Calculated properties

compound, space group, case, method, remark, result
the gas-phase dissociative electron attachment e⁻ + Si(CH2SiMe3)(OMe)3 → Si(CH2SiMe3)(OMe)2⁻ + OCH3, -, -, B2GP-PLYP-D3(BJ)//ωB97X-D3(BJ), not checked against measurements, thermodynamic threshold (T = 0 K) 4.03 eV
N on O's site in amorphous Ga2O3, -, mean over sites, HSE06 (relaxed in HSE06), "a learned potential made the glass; not checked against measurements, and a related check on crystals missed", (0/+) donor level below the conduction band 1.62 eV; (-/0) acceptor level below the conduction band 1.56 eV; (-/+) transition level above the valence band 1.99 eV; (0/+) donor level above the valence band 1.96 eV; (-/0) acceptor level above the valence band 2.02 eV
scandium trialuminide (Al3Sc), Pm-3m, "randomly distributed Al vacancies, 5.8 per 100 lattice sites, or 8% of the Al sites, atoms at rest, averaged over directions", r2SCAN + Kubo-Greenwood on PBEsol geometries, not checked against measurements, ρ_res 68.4 μΩ·cm; residual electrical resistivity normalized by defect concentration 12 μΩ cm per % of sites
CHNCH(ads) → HCN(ads) + CH(ads) on Si-terminated t-MoSi2(112), -, -, rev-vdW-DF2, not checked against measurements; the surface itself rearranges, "energy change of the surface reaction, each species adsorbed on its own -0.93 eV"